Formula & Symmetry & System & Theory & Remark & Result \\
\hline
rhombohedral Al3GaNb2 & R-3m & - & r2SCAN & - & volume 15.6 Å³/atom \\
triclinic Co3Pt3Ru3Ta2V & P-1 & - & PBEsol & - & longitudinal speed of sound in a polycrystal 5.825 km/s; transverse speed of sound in a polycrystal 3.323 km/s; elastic Debye temperature 462.9 K \\
hexagonal cupric sulfide & P63mc & -2.4% biaxial strain in the (0001) plane & PBEsol & - & density of states within about 0.4 eV of the Fermi level 0.719 states/eV per atom; mean in-plane stress, positive in tension -2.596 GPa \\
Ca2Pd3Cu & R-3m & - & MACE-MPA-0 (machine-learned potential) & - & lowest optical phonon at the zone centre (negative if imaginary) 72.49 cm⁻¹ \\
orthorhombic tantalum(V) oxide & Cmmm & +3.6% shear strain between [100] and [010] & PBEsol & without LO-TO splitting & highest zone-center phonon frequency 849 cm-1 \\
tetragonal AgCuMgSe4Si & I-4 & - & PBEsol & - & bulk modulus 62 GPa \\
tetragonal CdMgP4Si2 & I-4 & - & DD-RSH-CAM & - & calculated band gap 2.18 eV \\
tetragonal CsFH2KNa & I4mm & - & M06-2X & - & calculated band gap 4.59 eV \\
rhombohedral Mo3NiTa2 & R-3m & - & LDA & doubtful: it includes the strain energy of another functional's geometry & formation energy 0.01 eV/atom \\
orthorhombic CN2Si & Pmn21 & - & PET-OMat-S (machine-learned potential) & - & volume 9.1 Å³/atom \\
trigonal In2CH2 & P-3m1 & - & r2SCAN & - & mean electron effective mass 0.17 m_e \\
α-SrSiO3 & C2/c & +1.6% biaxial strain in the (100) plane, other dimensions held & r²SCAN50 & - & calculated band gap 9.49 eV \\